Calculated properties

crystal  space group  method  result
Ag2B2NaPt6Y  P6/mmm, #191  DFT (r2SCAN)  density 12.68 g/cm³; energy above competing phases 24 meV/atom; cohesive energy 5.38 eV/atom; states at Fermi level 0.25 per eV per atom
brannerite-type MnO6V2  C2/m, #12  r2SCAN+U  density 4.13 g/cm³; energy above competing phases -16 meV/atom
L12 Ir3Ti  Pm-3m, #221  DFT (r2SCAN)  density 18.16 g/cm³; cohesive energy 7.30 eV/atom; states at Fermi level 0.669 per eV per atom
Ga4InO15Sc3TiZn  P21, #4  DFT (r2SCAN)  density 5.39 g/cm³; energy above competing phases 40 meV/atom; cohesive energy 5.67 eV/atom
ordered ZnSn0.5Ge0.5N2  Pmn21, #31  DFT (r2SCAN)  density 6.36 g/cm³; energy above competing phases 11 meV/atom; cohesive energy 3.86 eV/atom
Ge2Ir2O3  P-1  DFT (r2SCAN)  density 9.63 g/cm³; energy above competing phases 219 meV/atom; cohesive energy 5.36 eV/atom; states at Fermi level 0.31 per eV per atom
IInPb2Te2  Cmcm, #63  r2SCAN+rVV10  density 7.30 g/cm³; cohesive energy 3.01 eV/atom
N8RbSc4Zr3  P2/m, #10  DFT (r2SCAN)  density 5.32 g/cm³; energy above competing phases 13 meV/atom; cohesive energy 6.42 eV/atom; states at Fermi level 0.12 per eV per atom
K2S3Sn  P-1, #2  r2SCAN+rVV10  density 2.78 g/cm³; energy above competing phases -5 meV/atom; cohesive energy 3.53 eV/atom
Cs3B11CH2  I4mm, #107  r2SCAN+rVV10  density 3.94 g/cm³; energy above competing phases 56 meV/atom; cohesive energy 5.09 eV/atom
K3Na2Au3Hf4O12  C2/m  DFT (r2SCAN)  density 7.89 g/cm³; energy above competing phases 63 meV/atom; cohesive energy 5.56 eV/atom
Ba4Sr2Mg2MnHfMo2O18  Immm  r2SCAN+U  density 6.31 g/cm³
RuV2  I4/mmm, #139  DFT (r2SCAN)  density 8.52 g/cm³; energy above competing phases -10 meV/atom; cohesive energy 5.59 eV/atom; states at Fermi level 0.67 per eV per atom
AgP3S6Zr6  P-31m, #162  DFT (r2SCAN)  density 4.61 g/cm³; energy above competing phases 47 meV/atom; cohesive energy 5.60 eV/atom; states at Fermi level 0.38 per eV per atom
CuLiMg2Te3  Cmcm, #63  DFT (r2SCAN)  density 3.98 g/cm³; energy above competing phases 76 meV/atom; cohesive energy 3.05 eV/atom
SSc3Se3  I4132, #214  DFT (r2SCAN)  density 4.35 g/cm³; energy above competing phases 28 meV/atom; cohesive energy 5.23 eV/atom; states at Fermi level 0.42 per eV per atom